DFT results

compound & space group & method & result \\
\hline
TaPd6Sn & #123 & r²SCAN & NN Pd–Pd separation 2.74 Å; NN Ta–Pd separation 2.74 Å; NN Pd–Sn separation 2.80 Å \\
cobalt disulfide (CoS2) & #62 & r²SCAN & NN Co–S separation 2.19 Å; NN S–S separation 2.20 Å \\
Ba3Ni & #63 & r2SCAN+rVV10 & NN Ba–Ni separation 2.97 Å \\
RbK2LiPb4 & #63 & r²SCAN & NN Li–Pb separation 2.95 Å; NN Pb–Pb separation 3.05 Å; NN K–Pb separation 3.55 Å; NN Rb–Pb separation 3.84 Å \\